Simulation summary

a free-standing (-111) film of 4 cation layers cut from monoclinic (P21/c) Hf0.5Zr0.5O2, Hf and Zr in alternate planes, bare / r2SCAN+rVV10 (remark: not checked against measurements) / interlayer separation Δz between cation planes 1 and 2 (plane 1 at the surface, two-face average) 3.165 angstrom / interlayer separation Δz between cation planes 2 and 3 (plane 1 at the surface, two-face average) 3.154 angstrom
unsupported (001) nanosheet comprising 12 cationic layers of orthorhombic Pca21-HfO2, polar axis along c, clean surfaces, labeled by the as-cut polarization / r2SCAN+rVV10 (remark: not checked against measurements; the film left that phase as it relaxed, and what it became depends on the search; the phase may yet survive in DFT; a lower form may have been missed) / vertical distance from cation layer 1 to cation layer 2, counted from the surface with positive bound charge 2.656 angstrom / vertical distance from cation layer 2 to cation layer 3, counted from the surface with positive bound charge 2.638 angstrom / vertical distance from cation layer 3 to cation layer 4, counted from the surface with positive bound charge 2.620 angstrom / vertical distance from cation layer 4 to cation layer 5, counted from the surface with positive bound charge 2.625 angstrom / vertical distance from cation layer 5 to cation layer 6, counted from the surface with positive bound charge 2.612 angstrom / vertical distance from cation layer 6 to cation layer 7, counted from the surface with positive bound charge 2.602 angstrom
M-phase (P21/c) ZrO2 (011) film with 6 layers of metal ions and vacuum on both sides, uncovered surfaces / r2SCAN+rVV10 (remark: not checked against measurements) / interlayer separation Δz between cation planes 1 and 2 (plane 1 at the surface, two-face average) 1.273 angstrom / interlayer separation Δz between cation planes 2 and 3 (plane 1 at the surface, two-face average) 2.295 angstrom / interlayer separation Δz between cation planes 3 and 4 (plane 1 at the surface, two-face average) 1.460 angstrom